Computed values

At the r2SCAN level, VCuPd2 in F222, orthorhombic shows an average volume per atom of 13.8 Å³ per atom. At the MACE-MPA-0 (machine-learned potential) level, BaNi2Si2N in I4/mmm shows a Hill-averaged shear modulus G_H of 52.78 GPa, an isotropic Young's modulus in the Voigt–Reuss–Hill (VRH) scheme of 133.8 GPa, a c11 of 159.5 GPa, a c12 of 49.73 GPa, a c13 of 67.49 GPa and a c33 of 180.0 GPa. At the HSEsol level, MgCd2Zn2S5 in Imm2, orthorhombic (biaxially strained by -0.5% in the (001) plane) shows a calculated direct gap E_g,dir of 2.711 eV, a strain energy of 0.229 meV atom⁻¹ and an average in-plane normal stress (+ tensile, − compressive) of -0.341 GPa. According to rVV10, WOF3 in Cmcm, orthorhombic ((100)-plane biaxial strain: +2.4%, cell clamped out of plane) has a lowest optical-branch frequency at the BZ center (negative for an imaginary mode) of 93.31 cm^-1. According to r2SCAN, Mg4SbAs7 in P1, triclinic (remark: doubtful) has a hole effective mass (harmonic mean over directions) of 0.599 mₑ. As measured, Si0.5Ge0.5 (alloy, amorphous) has an optical gap of 1.45 eV (film, hydrogenated a-Si,Ge:H, about 50 at.% Ge, glow discharge, Tauc plot). At the M05-2X level, SiGe in P3m1, trigonal (biaxially strained by +4.5% in the (0001) plane) shows a calculated E_gap of 1.94 eV. At the PET-OMat-S (machine-learned potential) level, Ru2Cu2Co in Immm, orthorhombic shows a formation energy per atom of 0.24 eV atom⁻¹. At the PBEsol level, CaAuF5 in P-1, triclinic (biaxially strained by -0.5% in the (001) plane) shows an average volume per atom of 17.4 Å³ per atom. At the PET-OMAD-S (machine-learned potential) level, TiRu2CN2 in P-3m1, trigonal shows a lowest optical-branch frequency at the BZ center (negative for an imaginary mode) of -185.5 cm^-1. At the PET-OMat-S (machine-learned potential) level, Fe2CuAl3 in P4/mmm, tetragonal (uniaxial strain ∥ [110]: +1.5%) shows a lowest optical-branch frequency at the BZ center (negative for an imaginary mode) of 136.1 cm^-1. According to PET-MAD-S 1.6+D3(BJ) (machine-learned potential), potassium trifluorostannate(II) in P2_1/m, monoclinic has a compression modulus of 23 GPa. At the HSE06+D3(BJ) level, IrSnSe4 in P-1, triclinic shows a calculated E_gap of 0.00 eV.